First-principles data

La4BiSb2N2 in #12 by r²SCAN+rVV10 → formation energy from the elements -1.34 eV atom⁻¹